Simulation summary

Q: What does CCSD(T)//ωB97X-D3(BJ) give for the gas-phase ion-pair formation e⁻ + TeH(NEtMe) → TeH⁻ + NEtMe⁺ (rearranged) + e⁻ (remark: not checked against measurements)?
A: The E_th (thermochemical, 0 K) is 4.91 eV.

Task: estimate the HSE06-D3//r²SCAN+rVV10 result for NF₃/Cl/Si₀.₅Ge₀.₅(100)-(2×1) with 1 ML Cl, i.e. one Cl per surface dimer atom (molecularly adsorbed at 0.82 per nm²) (remark: not checked against measurements; one random arrangement of the alloy; at best metastable, as a reacted form is lower in r2SCAN+rVV10).
Answer: E_ads (negative for stable adsorption) -0.11 eV

Q: What does DFT-r2SCAN give for phosphorus at an interstitial site in CuAu-type As₂GaIn (ordered alloy, at the energy minimum of the migration path) (remark: a rival form or path lies close; not checked against measurements)?
A: The relaxation volume in charge state +1 with the Fermi level at the valence band maximum is 27.6 Å^3 and the charge-state +1 relaxation volume, Fermi level pinned to the conduction band edge is 43.0 Å^3.

Task: estimate the transition-state theory on optB88-vdW//r²SCAN+rVV10 result for TaCl5 adsorbed on a full inhibitor layer of butanethiol (bound by BuSH → C4H9* + S* + ½ H2; 2.7 per nm²), less one molecule per cell, on clean W(110) surface (cell footprint 1.48 nm²) (remark: not checked against measurements; with estimated vibrations).
Answer: molecular desorption activation energy from the local Arrhenius slope at 400 °C 2.89 eV, log10 k_des (k_des in s⁻¹) for desorption of the intact molecule at 250 °C -10.1, log10 k_des (k_des in s⁻¹) for desorption of the intact molecule at 400 °C -3.8 and log10 k_des (k_des in s⁻¹) for desorption of the intact molecule at 550 °C 0.1

Task: estimate the rev-vdW-DF2//r²SCAN+rVV10 result for the reaction C5H9O2* → C4H9* + CO2 at a full inhibitor layer of pivalic acid (bound by tBuCOOH → C5H9O2* + ½ H2; 3.8 per nm²) on clean Ru(0001) surface (cell footprint 1.57 nm²) (remark: r2SCAN+rVV10 missed its lab check on layers' densities and losses; a higher saddle may lie on the way; other bonds change too).
Answer: barrier height 1.54 eV

Q: What does rev-vdW-DF2 give for the reaction AlH3Cl* + MoOCl3* → MoHOCl3* + AlH2Cl* on Mo(110) (remark: this method puts whole depositions too far uphill; a bond is so stretched that an adsorbate may be little more than its pieces)?
A: The surface reaction energy ΔE, each adsorbate in its own cell is 0.02 eV.

Q: What does HSE06 on r²SCAN geometries give for a Zn atom (bonded to 4 O; 3.90 Å from the defect) at an O vacancy (charge 0; the missing O was bonded to 1 In and 3 Zn; nearest metals In at 1.5 Å, Zn at 1.8 Å, Zn at 1.9 Å, Zn at 2.6 Å and Zn at 3.0 Å) in amorphous multicomponent oxide with In, Ga and Zn cations in a mole ratio of 5:1:6 (remark: such values missed their lab check; a learned potential made the glass)?
A: The ⁶⁷Zn NMR quadrupolar coupling parameter C_Q is 26.9 MHz.

Task: estimate the r²SCAN+rVV10 + transition-state theory with a kT/h prefactor result for an O vacancy near the interface of amorphous HfO2 on amorphous InGa3Zn2O8 (0.2 Å into the amorphous HfO2 from interface 1, total charge 0, reaction: the O vacancy + H2 → 2 H on its cations) (remark: one path at one site in one model; the products have a lower arrangement; not checked against measurements).
Answer: decadic logarithm of the ZPVE-corrected rate constant of the reverse reaction in s⁻¹ at 125 °C 3.0 and decadic logarithm of the ZPVE-corrected rate constant of the reverse reaction in s⁻¹ at 400 °C 7.3

Task: estimate the HSE06 ΔSCF result for a Si atom (bonded to 3 O at 1.62 to 1.64 Å and 1 Si at 2.36 Å; 1.3 Å from the defect's centre; 2.3 Å into the amorphous SiO2 from the SiO2/HfO2 interface nearest the channel's upper face) at an O vacancy (charge 0; 1.6 Å into the amorphous SiO2 from the SiO2/HfO2 interface nearest the channel's upper face) in a stack of HfO₂/SiO₂ on a (110)-oriented silicon substrate (remark: atoms' shifts narrowly missed their lab check; one small model of the interface; the frozen core made Si's shifts 12% too large in test molecules).
Answer: Si 2p BE shift vs. the same atom without the defect -0.60 eV

Task: estimate the r²SCAN+rVV10//rev-vdW-DF2 result for a PtSi(101) slab (space group Pnma, no. 62) (outer planes as cut: Si/Pt2/Pt/Pt at depths of 0.0/0.2/1.7/1.8 Å, axes: 5.7 × 3.6 × 6.0 Å) (remark: not checked against measurements).
Answer: surface formation energy (at mid-range chemical potentials) 2.01 J m-2

Q: What does DD-r²SCAN give for phosphorus replacing aluminum in α-Al₂O₃ (net magnetization 0 μB (q = -2), 1 μB (q = -3)) (remark: one charge is never the lowest (negative U))?
A: The (-2/-3) thermodynamic transition level above the valence band edge is 8.18 eV and the (-2/-3) thermodynamic transition level below the conduction band edge is 1.97 eV.

Q: What does r²SCAN on r²SCAN+rVV10 geometries give for a Si atom (in Cl5Si2; bonded to 3 Cl and Si) of the adsorbed product of the step O-H* + Si2Cl6 → O-Si(SiCl3)Cl2* + HCl (SiCl3 = trichlorosilyl) on hydroxylated (-111) face of monoclinic-phase HfO₂ bearing 2.3 terminal and 2.3 bridging OH groups per square nanometer (adsorption density 0.76 nm⁻²) (remark: the product may have lower forms)?
A: The ground-state Bader charge of Si is 1.95 e, the final-state Bader charge of Si, including the core-hole charge is 1.37 e and the adsorbate Bader electron gain in the core-hole state (overstates charge transfer) is 0.16.